Within DFT (r2SCAN), Sr3ZnPtO6 (R-3c) is found to have a Sr root mean square displacement (1D RMSD) at 0 K of 0.038 Å, a Zn root mean square displacement (1D RMSD) at 0 K of 0.044 Å, a Pt root mean square displacement (1D RMSD) at 0 K of 0.025 Å and an O root mean square displacement (1D RMSD) at 0 K of 0.059 Å.

Holes in the valence band of rhombohedral BiSrBaSbO6 (R3, #146) was studied in r²SCAN+SOC, where its Seebeck coefficient α for a doping density of 1e+18/cm³ at 900 K equals 753 uV/K, its Seebeck coefficient α for a doping density of 1e+19/cm³ at 900 K equals 555 uV/K, its Seebeck coefficient α for a doping density of 1e+20/cm³ at 900 K equals 356 uV/K and its Seebeck coefficient α for a doping density of 1e+21/cm³ at 900 K equals 156 uV/K.

Within HSE06+SOC, conduction electrons in monoclinic HfSe3 (P2_1/m, #11) is found to have a Seebeck coefficient α for a doping density of 1e+18/cm³ at 600 K of -632 uV/K, a Seebeck coefficient α for a doping density of 1e+19/cm³ at 600 K of -436 uV/K, a Seebeck coefficient α for a doping density of 1e+20/cm³ at 600 K of -240 uV/K and a Seebeck coefficient α for a doping density of 1e+21/cm³ at 600 K of -88 uV/K.

Within DFT (r2SCAN), orthorhombic AuAgBa4O6 (Cmcm, #63) is found to have a static εr of 16.5.

Within DFT (r2SCAN), AgSiP (R3m) is found to have a calculated smallest valence-to-conduction band separation at the same k-point of 1.32 eV.

Within DFT (r2SCAN), MgZnS2 (Pmn21) (at 600 K) is found to have a 50% thermal conductivity accumulation frequency of 53 cm⁻¹ and a 90% thermal conductivity accumulation frequency of 136 cm⁻¹.

Within r²SCAN+U, Sr2MnTeO6 (I4/m) (remark: has imaginary modes) is found to have a largest imaginary phonon frequency of -43 cm⁻¹, a maximum phonon wavenumber of 721 cm⁻¹ and a highest Γ-point LO phonon wavenumber of 709 cm⁻¹.

brownmillerite GaMnCa2O5 (Pnma, #62) (T/K = 300) was studied in r²SCAN+U, where its ω at 50% κph accumulation (100 nm grains) equals 82 cm⁻¹ and its ω at 90% κph accumulation (100 nm grains) equals 343 cm⁻¹.

CaAl4O7 (Pmn21) was studied in DFT (r2SCAN) (remark: signs depend on the cell's orientation), where its second-order NLO tensor element d33 equals -1.17 pm/V, its second-order NLO tensor element d32 equals 0.19 pm/V and its second-order NLO tensor element d31 equals 0.07 pm/V.

Within r²SCAN+rVV10, rhombohedral GeAs (R3m, #160) (T/K = 600) is found to have a median phonon group velocity (heat-carrying modes, κ_max direction) of 2.0 km s⁻¹ and a median relaxation time of heat-carrying phonons along the highest-κ direction of 24 ps.

Sr2TaN3 (C2/c) (at 600 K) was studied in DFT (r2SCAN), where its 50% thermal conductivity accumulation frequency equals 48 cm⁻¹ and its 90% thermal conductivity accumulation frequency equals 230 cm⁻¹.

monoclinic W2NaK3O8 (C2/c, #15) was studied in DFT (r2SCAN), where its static εr equals 7.2.

Within r²SCAN and r²SCAN+rVV10, hexagonal ZnTe (P6_3mc, #186) is found to have a static εr of 10.0. In experiments on ZnTe (zincblende, F-43m), the static permittivity is 9.86 (infrared lattice spectra).

W3MoSe8 (P-6m2) was studied in HSE06+SOC, where its S_undoped(600 K) equals -130 uV/K and its S_undoped(900 K) equals -28 uV/K.

Within r²SCAN+rVV10, CuGa5Te8 (P-42m) (at 600 K) is found to have a cubic-to-harmonic force ratio in percent at classical thermal displacements of 27, a Γ_4ph as a percentage of Γ_total for heat-carrying phonons of 15 and a percentage contribution of tunneling to thermal conductivity of 6.

Within r²SCAN+SOC, holes in the valence band of monoclinic Al2GaN3 (Cm, #8) is found to have a maximum PF/τ at room temperature of 16 ×10¹⁰ W/(m K² s), a maximum PF/τ at 600 K of 40 ×10¹⁰ W/(m K² s) and a maximum PF/τ at 900 K of 58 ×10¹⁰ W/(m K² s).

triclinic BaSi7P10 (P1, #1) was studied in DFT (r2SCAN), where its F_vib(50 K) equals 56 meV/atom, its F_vib(100 K) equals 54 meV/atom, its F_vib(200 K) equals 43 meV/atom, its F_vib(298 K) equals 24 meV/atom, its F_vib(600 K) equals -72 meV/atom and its F_vib(1000 K) equals -257 meV/atom.

SnH5C2PO3 (Cc) was studied in r²SCAN+rVV10 (remark: without LO-TO splitting), where its highest phonon wavenumber at q = 0 (without LO–TO splitting) equals 3101 cm⁻¹.

Within r²SCAN+rVV10, monoclinic GaBa2GeN (P2_1/m, #11) is found to have a frequency-pressure slope of the highest phonon mode of 7.1 cm-1/GPa, a Grüneisen constant of the highest-frequency vibration of 0.53, a smallest Gruneisen parameter of phonon modes at 50 cm-1 and above of 0.0 and an incompressibility of 45 GPa.

Within r²SCAN+U, monoclinic Cr3P2O8 (P2_1/c, #14) (T/K = 600) is found to have a cubic-to-harmonic force ratio in percent at classical thermal displacements of 19, a Γ_4ph as a percentage of Γ_total for heat-carrying phonons of 17 and a percentage contribution of tunneling to thermal conductivity of 19.

Within r²SCAN+SOC, holes in the valence band of pyrite PtN2 is found to have a maximum PF/τ at room temperature of 26 ×10¹⁰ W/(m K² s), a maximum PF/τ at 600 K of 83 ×10¹⁰ W/(m K² s) and a maximum PF/τ at 900 K of 150 ×10¹⁰ W/(m K² s).

Holes in the valence band of tetragonal LiBa4CuO10C2 (I-42m, #121) was studied in r²SCAN+SOC (remark: The undoped crystal's own electrons and holes change the coefficient by 10 μV/K or more up to 10¹⁸ per cm³ at 900 K, and the second set's often at heavier doping and lower temperature too. Those values hang on the gap, and on giving electrons and holes the same relaxation time. r2SCAN usually makes a gap too narrow. HSE06 gives these bands a gap of 2.69 eV), where its Seebeck coefficient α for a doping density of 1e+18/cm³ at 900 K equals 717 uV/K, its Seebeck coefficient α for a doping density of 1e+19/cm³ at 900 K equals 529 uV/K, its Seebeck coefficient α for a doping density of 1e+20/cm³ at 900 K equals 331 uV/K and its Seebeck coefficient α for a doping density of 1e+21/cm³ at 900 K equals 141 uV/K.

monoclinic GeSbP (Pm, #6) (T/K = 600) was studied in r²SCAN+rVV10, where its κL ∥ a (within one 100 nm grain) equals 2.1 W/m·K, its b-axis lattice thermal conductivity of a single 100 nm grain equals 5.7 W/m·K and its κL along c in a single 100 nm grain equals 1.5 W/m·K.

Within r²SCAN+rVV10 and r²SCAN, tetragonal AlAgSiSe4 (I-4, #82) is found to have a mean energy of the longitudinal polar phonons of 35 meV.